DFT (PBEsol) predicts that the band of the Si-H stretch of SiH3 bonded to Si (3 modes per cell) at the reacting site after the step SiH4(g) → SiH3* + H* (at two bonded surface atoms (bare Si and bare Si)) on H/Si(110) (H-capped everywhere but the reacting site) (computational cell 1.3 nm² in area) (remark: the product may have lower forms) has a mean bond distance of the stretching bonds of 1.500 Å.